Compound; Space group; Method; abs. cross section per particle volume (small sphere in water, 400–700 nm) [μm²/μm³]; abs. cross section per particle volume (small sphere in water, 700–1350 nm) [μm²/μm³]
Ti3ZnIn2; P4/mmm; r²SCAN; 17; 5.7
NbBeBi; Cmcm; r2SCAN+rVV10; 11; 5.5
TaNb4V; P-3m1; r²SCAN; 14; 3.6
MoMnPt6; P4/mmm; r²SCAN; 8.7; 2.5
Sr2Ca2Pd3; C2/m; r²SCAN; 32; 8.2
Sr3IrGa; Pmmn; r²SCAN; 25; 8.7
LaPdAl2Ge; I4mm; r²SCAN; 13; 4.8
Mg8CuZn2; C2/m; r²SCAN; 6.9; 2.2